{"compound": "ZnSe", "space_group": "F4̄3m", "system": "interstitial lithium at a coherent (111) twin boundary, ortho-twin, in the +1 charge state", "method": "HSE06 on r²SCAN geometries", "remark": "not checked against measurements", "minimum segregation energy over sites in the planar fault, for the side of the polar fault on which the defect has the lower energy, negative if bound to the fault [eV]": 0.000, "dopant segregation energy at the most favorable site near the fault, taken from the side of the polar fault with the lower dopant energy, negative values meaning segregation is favored [eV]": -0.004}
{"compound": "α-cristobalite SiO₂(101) at a coverage of 4.9 NH₂ nm⁻²", "system": "band of the torsion of CH3 bonded to N (one mode per cell) at the reacting site after the step N-H* + Hf(NEtMe)4 → N-Hf(NEtMe)3* + HNEtMe, 1.6 nm² supercell", "method": "GGA-PBEsol", "remark": "not checked against measurements; one of several forms of this termination; the product may have lower forms", "surface-normal component of the infrared intensity per cell [km/mol]": 0.0}
{"compound": "Ru(0001) surface carrying 15.9 adsorbed oxygen atoms per nm², with no termination before adsorption", "system": "reaction 1/2 O2(g) → O(surface), surface unit cell of 0.76 nm²", "method": "RPBE//r²SCAN+rVV10", "remark": "r2SCAN+rVV10 missed its lab check", "average reaction energy from zero to this coverage [eV]": -1.77, "mean reaction energy between 11.9 nm⁻² and this coverage [eV]": -0.97}
{"compound": "wurtzite AlN", "system": "N-site O complexed with a vacant Al site (ON–VAl), +1 charge state, S = 3/2, symmetry close to Cs", "method": "DD-PBE0 on HSE06 geometries", "remark": "a state with opposed spins is lower; the ground state is unsure", "sum of Al atomic spin populations [electrons]": 0.03, "sum of N atomic spin populations [electrons]": 2.95, "sum of O atomic spin populations [electrons]": 0.01}
{"compound": "CHNH* → HCN* + H* on Ru/Si-terminated RuSi(110) with the CsCl structure", "method": "optB88-vdW//rev-vdW-DF2", "remark": "the same calculation in rev-vdW-DF2 missed its lab check", "activation energy from the adsorbed reactant [eV]": 1.48}
{"compound": "the reaction Mo((CH3)3CN)2(C2H4)Cl* → Mo((CH3)3CN)2Cl* + C2H4* on Mo(110)", "method": "harmonic transition-state theory on r²SCAN+rVV10//rev-vdW-DF2", "remark": "the same calculation in rev-vdW-DF2 missed its lab check on barriers", "log10 of the forward rate coefficient in s⁻¹ at 200 °C": 10.9, "log10 of the forward rate coefficient in s⁻¹ at 300 °C": 11.3, "log10 of the forward rate coefficient in s⁻¹ at 400 °C": 11.6, "log10 of the reverse rate constant in s⁻¹ at 300 °C, per site at unit coverages": 7.7}
{"compound": "gaseous InMeI2", "system": "name: diiodo(methyl)indium", "method": "binary-encounter-Bethe (BEB) theory on Hartree-Fock orbitals with an ωB97M-V threshold", "remark": "not checked against measurements", "maximum total electron ionization cross section σ_max [Å²]": 17.0, "electron energy at the ionization cross section maximum [eV]": 60}
{"compound": "formation of Mo(SiClF₂)Cl₃ from MoCl₄ and SiF₂ via gas-phase insertion", "method": "ωB97X-D3(BJ)", "298 K reaction entropy at 1 bar [J/(mol K)]": -157.1, "zero-point energy correction to the reaction enthalpy [kJ/mol]": 7.9}
{"compound": "the aqueous reaction H3PO4 + Si(OH)3(OSiH3) → Si(OH)3(OP(O)(OH)2) + SiH3(OH)", "system": "undissociated molecules at 1 mol/L in pure water, no explicit solvent", "method": "PBE0-D3(BJ)/SMD//B3LYP-D4", "remark": "checked against only a few measurements", "reaction free energy at 25 °C [kJ/mol]": 12.0}
{"compound": "reaction Ti(CH3CH(CH3)O)4* + H* → Ti(CH3CH(CH3)O)3* + CH3CH(CH3)OH* on Al-terminated Al3Ti(110)", "method": "r²SCAN+rVV10//rev-vdW-DF2", "remark": "the same calculation in rev-vdW-DF2 missed its lab check; the saddle is only one stage's, and another may be higher; DFT didn't follow the whole path", "E_a relative to separately adsorbed reactants [eV]": 2.00}
{"compound": "wurtzite GaN", "system": "Fe at an interstitial site (Feᵢ)", "method": "DD-RSH-CAM", "remark": "a lower state may be missing; less sure for a partly filled d or f shell; this method missed its lab check", "trap level E_t − E_v (3+/2+) [eV]": 0.74, "trap depth E_c − E_t (3+/2+) [eV]": 2.90, "trap level E_t − E_v (2+/+) [eV]": 2.70, "trap depth E_c − E_t (2+/+) [eV]": 0.93}
{"compound": "amorphous In-Ga oxide (In:Ga = 1:2)", "system": "In atom (with a share of the trapped electrons; neighbours O at 2.22, 2.27, 2.29, 2.31, 2.35 and 2.44 Å; nearest metal Ga at 2.62 Å; 2.78 Å from the defect) at interstitial H (charge -1; as a hydroxyl; nearest metals Ga at 2.3 Å, Ga at 2.6 Å, Ga at 2.7 Å, In at 2.8 Å and Ga at 3.1 Å)", "method": "r2SCAN meta-GGA", "remark": "not checked against measurements; a learned potential made the glass; metals trap two of the electrons, and in HSE06 such forms are almost never as stable as charge +1; includes a lasting rearrangement of the glass; without the cell's charged background, about 0.2 eV higher per unit of positive charge; with the core hole its sign may differ", "initial-state In 1s binding energy relative to the average for indium in the defect-free film [eV]": -0.05, "In 1s BE shift (initial state only, same atom, defective minus pristine) [eV]": 0.02}
{"compound": "bare TiN(100)", "system": "reaction [C4H9S]* + RuCp2 → C5H5* + [C4H9S]Ru(C5H5) (RuCp2 = bis(cyclopentadienyl)ruthenium) at a full inhibitor layer of butanethiol (bound by BuSH → C4H9S* + ½ H2; 5.6 per nm²), less one molecule per cell,, 1.78 nm² cell", "method": "optB88-vdW//r²SCAN+rVV10", "remark": "not checked against measurements; from a constrained structure, not a true saddle; the reference layer relaxed to a lower form", "energy of the transition state with respect to the separated reactants [eV]": 3.89, "transition-state energy relative to the adsorbed state [eV]": 4.55}
{"compound": "electron-induced loss of a singly charged fluorine cation from gas-phase IrF₆ leaving neutral IrF₅ and 2 free electrons", "method": "B2GP-PLYP-D3(BJ)//ωB97X-D3(BJ)", "remark": "not checked against measurements; includes a large, rough spin-orbit shift", "thermochemical reaction threshold ΔE(0 K) [eV]": 20.44}
{"compound": "monoclinic ZrO2", "space_group": "P21/c", "system": "Cr on Zr's site", "method": "r²SCAN with HSE06 band edges", "remark": "less sure for a partly filled d or f shell; the host's gap may be too narrow; this method missed its lab check", "trap level E_t − E_v (-/2-) [eV]": 4.67, "trap depth E_c − E_t (-/2-) [eV]": 0.54}
{"compound": "3C-SiC", "space_group": "F-43m", "system": "Mn on C's site, charge +2, 3 unpaired electrons, Mn relaxed off the site, like an interstitial beside a vacancy, no free-carrier scattering, 1e20 defects/cm³", "method": "PBEsol (partly with r²SCAN force constants) + T-matrix and Boltzmann transport", "remark": "the same calculation in r2SCAN missed its lab check on dopants that give free carriers; the defect's scattering is probably a little low; leaves out scattering by the defect's spin or reorientation; may not be converged in the phonon mesh; from a small supercell, whose images affect the defect strongly", "thermal conductivity (lattice part, 200 K) [W m-1 K-1]": 210, "thermal conductivity (lattice part, 400 K) [W m-1 K-1]": 125, "thermal conductivity (lattice part, 600 K) [W m-1 K-1]": 93.4}
{"compound": "pristine Rh(111)", "system": "Cl atom (in AlCl2; bonded to Al) of reacted AlCl3 (split into AlCl2 (on Rh) and Cl (on Rh)), surface concentration Γ = 1.01 nm⁻²", "method": "r²SCAN ΔSCF on r²SCAN+rVV10 geometries", "remark": "its lab check passed, but had no case like this; other products may be lower", "Cl 2p3/2 BE (vs. E_F, one-point calibration to experiment) [eV]": 198.44}
{"compound": "anosovite-type Ta₃N₅", "system": "Ta-site Cu (CuTa), Wyckoff position 8f, coordinated by 6 N at 2.09 Å on average", "method": "HSE06 hybrid DFT", "d_NN(Cu–N) at q = -4 [Å]": 1.93, "Cu displacement from the ideal lattice site, charge state -4 [Å]": 0.22}
{"compound": "zinc-blende SiGe", "system": "Si-site Ga complexed with H at an interstitial site (Ga_Si–Hᵢ), ordered alloy, charge state 0, Cs symmetry", "method": "r2SCAN meta-GGA", "bond length r(H–Ge) at the defect centre (64-site cell, one-point Brillouin-zone sampling) [Å]": 1.578, "net integrated spin magnetization [Bohr magnetons]": 0}
{"compound": "Cu₂O(100) model of the Cu native oxide, with 5.6 bridging OH sites per nm²", "system": "reaction Ru(dmpd)2 → C14H21Ru* + H* (by C-H scission; Ru(dmpd)2 = bis(2,4-dimethylpentadienyl)ruthenium), 1.43 nm² surface unit cell", "method": "HSE06-D3(BJ)//r²SCAN+rVV10", "remark": "not checked against measurements", "energy change of reaction from isolated reactants to adsorbed products [eV]": 0.26}
{"compound": "In", "space_group": "I4/mmm", "system": "slip by [010] on (001)", "method": "r2SCAN meta-GGA", "remark": "not checked against measurements", "unstable stacking fault energy γ_usf with relaxation only normal to the slip plane [mJ/m²]": 14.9, "u_max/u_slip on the γ-line, with relaxation only perpendicular to the slip plane": 0.25, "theoretical shear strength from the maximum slope of the γ-surface slip path, with relaxation only perpendicular to the slip plane [GPa]": 0.35}
{"compound": "alpha-AlF₃", "space_group": "R3̄c", "system": "Al-site Ta (TaAl), atoms exchanged with reservoirs of the pure elements", "method": "HSE06 hybrid DFT", "remark": "a hybrid suits this metal reservoir poorly; not checked against measurements", "formation energy E_f of the defect with charge -2 for a Fermi level at the top of the valence band [eV]": 24.73}
{"compound": "baddeleyite-type HfO₂", "system": "Ru at an interstitial site (Ruᵢ), charge +2, spin 1, about Ci symmetry, nucleus: Hf with 7 O at 2.05 to 2.24 Å and 1 Ru at 2.56 Å, 2.56 Å from the atom with the most spin, mean of 2 alike", "method": "r²SCAN on HSE06 geometries", "remark": "hardly checked against measurements for such a metal; the ground state is unsure; the isotropic part lacks core polarization", "isotropic hyperfine coupling constant of ¹⁷⁷Hf [MHz]": -3.33, "axial hyperfine constant b of hafnium-177 with A∥ = a + 2b [MHz]": 0.21}
{"compound": "[VO(OH)₂(H₂O)₂] in water", "system": "trigonal bipyramidal, doublet", "method": "ωB97M-V/SMD//B3LYP-D4 with no outer waters", "Wiberg index of the vanadium–oxo bond": 1.87, "WBI of the V–O(hydroxide) bond": 0.66, "WBI(V–OH₂)": 0.30}
{"compound": "α-Al₂O₃", "system": "O-site C (CO), charge +3, spin 1/2, about C1 symmetry, nucleus: O with 1 C at 1.41 Å and 3 Al at 1.89 to 2.19 Å, 1.41 Å from the atom with the most spin", "method": "r²SCAN on HSE06 geometries", "C_Q(¹⁷O) [MHz]": -7.88, "Voronoi spin population of the atom [electrons]": 0.078}
{"compound": "[VO₂(H₃PO₄)(H₂O)₃]⁺(aq)", "system": "distorted octahedral, singlet, ligand bound by 1 phosphoryl O, protonated at phosphoryl O ×3; ligand, in any protonation state: phosphate", "method": "ωB97M-V/SMD//B3LYP-D4 with no outer waters", "HOMO level [eV]": -10.944, "E_LUMO (possibly a diffuse state) [eV]": -0.427, "implicit-solvent free energy of solvation [kJ/mol]": -395.8, "electric dipole moment μ (centre-of-mass origin) [D]": 16.01}
{"compound": "entrance-channel complex of the gas-phase Al(CH₃)₂Cl + Zn(C₂H₅)₂ → Al(C₂H₅)(CH₃)Cl + Zn(C₂H₅)(CH₃) exchange reaction", "system": "spin-zero state", "method": "ωB97X-D3(BJ)", "ΔS(298 K, 1 bar) relative to separated reactants [J/(mol K)]": -185.6, "Cl···Zn separation in the additional bonding contact between the reactants [Å]": 2.46, "Cl-Zn Mayer bond order (extra bond between the reactants)": 0.45, "total Hirshfeld charge of the reactant 1 fragment [e]": -0.17}
{"compound": "CoAl(110) slab with one Cl atom substituted at the Co site 0.2 Å below its Al/Co-terminated surface", "system": "chlorine relaxes away from the ideal site", "method": "r²SCAN+rVV10 on rescaled rev-vdW-DF2 geometries", "remark": "the same calculation in rev-vdW-DF2 missed its lab check on pure metals; the slab may have a lower magnetic state", "substitutional defect formation energy E_f (Cl source: gaseous HCl − ½ H₂, Co sink: ferromagnetic solid Co) [eV]": -1.20, "segregation energy E_seg with respect to the same type of site at a depth of 4.1 Å (negative if this site is favoured) [eV]": -6.70}
{"compound": "Σ19 (331)[1-10] symmetric tilt grain boundary in diamond-cubic C", "method": "GGA-PBEsol", "remark": "not checked against measurements", "work of separation (W_sep) [J/m²]": 8.72}
{"compound": "aqueous cleavage of the Si-O bond of SiF3-OSO2OH (a cluster model of SiO2 in sulfuric acid) by water (helped by H3PO4)", "system": "3 additional explicit water molecules, 1 M etchant, associative mechanism", "method": "r²SCAN-D4/SMD//B3LYP-D4", "remark": "this method missed its lab check", "complexation free energy at 25 °C (reactant complex minus separated reactants) [kJ/mol]": -53.0, "ΔG_TS1 relative to the sum of the isolated reactants (Si–O bond making, T = 25 °C) [kJ/mol]": -37.7, "relative free energy ΔG of the adduct IM1 at 25 °C (separated reactants taken as zero) [kJ/mol]": -61.2, "Gibbs energy at 25 °C of the second transition state, where the silicon–oxygen bond forms, referenced to infinitely separated reactants [kJ/mol]": -31.5, "relative free energy at 25 °C of the adduct formed as the second intermediate, with the sum of the isolated reactants set to zero [kJ/mol]": -64.8, "relative free energy ΔG of the adduct INT3 at 25 °C with the separated reactants as reference [kJ/mol]": -54.8}
{"compound": "polar orthorhombic (Pca21) HfO2 with La on 6.25% of the cation sites, Sc on 6.25% of the cation sites and compensating vacancies on 3.12% of the O sites", "system": "stress-free, one quasi-random Hf28La2Sc2O62 cell", "method": "HSE06 hybrid DFT", "remark": "not checked against measurements", "orientationally averaged ε_∞": 4.36}
{"compound": "β-Si₃N₄", "space_group": "P6₃/m", "system": "Si-site Al (AlSi), defect charge -1, conc. 1E20 cm-3, w/o free-carrier scattering, directional avg.", "method": "r²SCAN + T-matrix and Boltzmann transport", "remark": "this method missed its lab check on dopants that give free carriers; the defect's scattering is probably a little low; this method makes the pure crystal's conductivity far too high; a defect's relative effect may be much too large", "κ_L reduction at 300 K [%]": 20}